Calculated properties

* amorphous InGaZnO4 with a low mass density of 4.75 g cm⁻³, O atom (bonded to 1 In and 2 Ga; 3.74 Å from the defect) at interstitial H (charge -1; as a hydroxyl; nearest metals Ga at 2.3 Å, In at 2.6 Å, Zn at 3.0 Å, Ga at 3.1 Å and In at 3.1 Å): HSE06 on r2SCAN geometries (remark: such values missed their lab check; a learned potential made the glass; metals trap two of the electrons, and in HSE06 such forms are almost never as stable as charge +1) C_Q (e²qQ/h) of ¹⁷O 5.78 MHz
* gas-phase reaction cyclo[C(CH2CH3)(SiI3)CHCHCHCH] → cyclo[C(CH2CH3)(SiI2)CHCHCHCH] + I: ωB97M(2)//PBE0-D3(BJ) (remark: not checked against measurements) heat of reaction, ΔH, at 298 K 295.7 kJ/mol
* amorphous SiO2 with 4.1 OH per nm², bis(tert-butylimido)bis(dimethylamido)molybdenum adsorbed on a full inhibitor layer of acetic acid (bound by AcOH + OH* → C2H3O2* + H2O; 3.4 per nm²), 1.45 nm² cell: r2SCAN+rVV10 (remark: not checked against measurements; one patch of a glass that a learned potential made; the slab has a lower form) molecular adsorption energy, E(surface + molecule) − E(surface) − E(molecule) -0.88 eV
* clean Mo(110) surface, reaction [C6H5N]H* + Hf(NMe2)4 → [C6H5N]Hf(NMe2)3* + HNMe2 (Hf(NMe2)4 = tetrakis(dimethylamido)hafnium) at a full inhibitor layer of aniline (bound by aniline → C6H6N* + ½ H2; 2.6 per nm²), 1.54 nm² cell: rev-vdW-DF2//r2SCAN+rVV10 (remark: not checked against measurements) E_TS − E(separated reactants) 0.83 eV, activation energy from the adsorbed state 1.58 eV, reaction energy from the separated reactants to the adsorbed products -0.34 eV, ΔE_rxn (separated reactants → separated products) -0.17 eV
* fluorinated β-Ga2O3(010), with 11.6 F per nm², vacancy left by removing a top Ga atom (originally bonded to 3 F and 2 O) and 3 F, 1.37 nm² cell: RPBE//r2SCAN+rVV10 (remark: not checked against measurements; the surface is metastable, as it has a lower form) change in energy once the other metal atoms can change sites -0.64 eV
* amorphous In-Ga oxide (In:Ga = 1:5), O vacancy (charge +1; the missing O was bonded to 1 In and 2 Ga; nearest metals Ga at 1.6 Å, Ga at 1.7 Å, In at 2.6 Å, Ga at 3.3 Å and In at 3.7 Å): r²SCAN (remark: not checked against measurements; a learned potential made the glass; this form is never the stable one in HSE06) standard deviation of the full EPR spectrum due to In, Ga and H hyperfine splittings 80.0 mT, residual In, Ga and H hyperfine-induced ESR width without the dominant nucleus (SD of the full spectrum about its centre) 30.4 mT, participation ratio (PR) of the spin density as a fraction of a roughly 180-atom cell 0.037
* fluorite-type cobalt disilicide, Cu_Co: PBEsol (remark: not checked against measurements) defect relaxation volume 3.2 Å^3, strain derivative of the formation energy under tensile biaxial strain in the (001) plane -31 meV/%, ∂E_form/∂ε for [100] uniaxial loading with free lateral relaxation, tensile strain positive -10 meV/%
* dimerized Ge(100)-(2×1) slab with one Ge–OH and one Ge–H bond per dimer (all Ge–OH on the same side of the row), band of the C-H stretch of CH2 bonded to C and N (mixed with the symmetric C-H stretch of CH3 bonded to N; the lower in wavenumber of 2 such; one mode per cell) at the reacting site after the step O-H* + Hf(NEtMe)4 → O-Hf(NEtMe)3* + HNEtMe, 1.3 nm² cell: PBEsol (remark: the product may have lower forms) average bond length for the stretching mode 1.114 Å